{"compound": "amorphous mixed oxide of indium, gallium and zinc in the atomic proportions 5:1:6", "system": "nearest metal to an H on metal at interstitial H (charge -1)", "method": "LAK on r2SCAN geometries", "remark": "such values missed their lab check; a learned potential made the glass; some sites include a lasting rearrangement of the glass; most sites probably have a lower form", "average magnitude of C_Q(⁶⁷Zn) over 18 such Zn sites [MHz]": 20.2, "minimum magnitude of the ⁶⁷Zn quadrupolar coupling constant C_Q over 18 sites where that atom is Zn [MHz]": 9.2, "highest absolute value of C_Q(⁶⁷Zn) across 18 Zn-occupied sites [MHz]": 29.9, "⁶⁷Zn NQCC (C_Q) magnitude scatter (1σ, N = 18 Zn sites) [MHz]": 6.6, "average of abs(C_Q) for zinc-67 over the 14 sites where it is bound to 3 O and 1 H [MHz]": 21.0, "average of abs(C_Q) for zinc-67 over the 4 sites where it is bound to 4 O and 1 H [MHz]": 17.4}